Computed values

When Mo substituting for W at the (114)[1-10] symmetric tilt grain boundary in C11b WSi2 (substituting for W 2.5 Å from the boundary plane, one solute atom per 0.82 nm²) is calculated with DFT (r2SCAN) (remark: not checked against measurements), the E$_{seg}$ relative to a substitutional site in bulk WSi$_2$ (negative if bound) is -0.04 eV.